Calculated properties

DFT (PBEsol) run on Cd1 Li2 P2 Zn1 (R3m), -2% biaxial strain parallel to (0001) finished: volume = 16 Å³/atom